Simulation summary

formula, symmetry, system, functional, result
PtS6V2, C2/m, +2% uniaxial strain parallel to [010], r²SCAN+D3(BJ), maximum distance from V to its first-shell neighbors 2.471 angstrom; mean lateral strain ε_lat -0.342 %
V2ReS6, Cm, -0.75% uniaxial strain along [010], r²SCAN+D3(BJ), maximum distance from V to its first-shell neighbors 2.338 angstrom; mean lateral strain ε_lat 0.167 %
CCrN2V2, Fmmm, under biaxial strain of +0.5% in the (001) plane, GGA-PBEsol, maximum distance from V to its first-shell neighbors 2.186 angstrom; strain perpendicular to the (001) plane -0.269 %
F8TlV, Amm2, -, HSE06 hybrid DFT, maximum distance from V to its first-shell neighbors 1.953 angstrom
NiO4V, C2/m, +1.5% uniaxial strain parallel to [010], r2SCAN meta-GGA, maximum distance from V to its first-shell neighbors 1.699 angstrom; mean lateral strain ε_lat -0.544 %
Hf2O8TiV, Pmm2, -1.6% uniaxial strain parallel to [010], r2SCAN meta-GGA, maximum distance from V to its first-shell neighbors 1.979 angstrom; mean lateral strain ε_lat 0.517 %
B6CaCrV, Imm2, -, r2SCAN meta-GGA, maximum distance from V to its first-shell neighbors 2.228 angstrom